Computed values

r2SCAN gives interstitial H in Hf in P63/mmc (another low site, H next to 6 Hf, 2.23 Å from the nearest ideal Hf site) a shortest hydrogen-hafnium distance of 2.26 Å.